Computed values

Li2O (space group Pnma); WC; calculated E$_{g}$^dir: 5.713 eV
Ti$_{8}$C$_{3}$N$_{2}$ (space group C2/m, monoclinic), Bi-on-Ti substitution (BiTi) (next to 3 C and 1 N), 1 of 16 replaced; r²SCAN+rVV10+SOC; electronic DOS in a window of about ±0.4 eV centered on the Fermi energy: 0.512 states/eV per atom
ordered Hf$_{3}$In$_{0.5}$Al$_{0.5}$ (space group P4/mmm, tetragonal); HSE06; electronic DOS in a window of about ±0.4 eV centered on the Fermi energy: 0.663 states/eV per atom
ordered Nb$_{3}$Se$_{0.75}$S$_{0.25}$ (space group Fm$\bar{3}$, cubic); PBEsol; electronic DOS in a window of about ±0.4 eV centered on the Fermi energy: 0.556 states/eV per atom; energy of mixing ΔE$_{mix}$ (reference states: Nb$_{3}$S and Nb$_{3}$Se, both in space group Pm$\bar{3}$n): 3.161 meV atom⁻¹
Ga$_{2}$Pd$_{4}$YCa (space group P$\bar{6}$m2, hexagonal); HSE06; electronic DOS in a window of about ±0.4 eV centered on the Fermi energy: 0.370 states/eV per atom
Ta5S8, Mo substituting for Ta (site 1 of 3) in a sheet, 1 in 10; vdW-DF-cx; workfunction: 5.93 eV
Al$_{2}$Ga$_{2}$NP$_{3}$ (space group Pm, monoclinic), O-on-N substitution (ON) (next to 2 Al and 2 Ga), 1 of 4 replaced; r2SCAN; substitution energy E$_{sub}$: -1.67 eV
Ga$_{2}$In$_{5}$As$_{7}$ (space group Cm, monoclinic); r2SCAN; cell length a: 7.334 Å; b: 4.234 Å; c-axis lattice parameter: 24.34 Å
Cu$_{4}$AuHf (space group F$\bar{4}$3m, cubic); AM05; electronic DOS in a window of about ±0.4 eV centered on the Fermi energy: 0.431 states/eV per atom
RbZn2BO3Cl2 (space group R32), Ge substituting for B, 1 in 4; TM; total magnetization of the cell: 1 μ_B; maximum site-projected spin moment: 0.281 μ_B
MgBaS$_{2}$O$_{8}$ (space group R$\bar{3}$, rhombohedral), neutral Mg vacancy (VMg), cell size N$_{atoms}$ = 48; r2SCAN; mean outward relaxation of the nearest neighbours around the defect: 0.180 Å; maximum host-atom displacement Δr$_{max}$: 0.217 Å
LaAuAl (space group Imm2), (100) surface, 4.6 Å film; HSE06; electronic DOS in a window of about ±0.2 eV centered on the Fermi energy: 0.626 states/eV per atom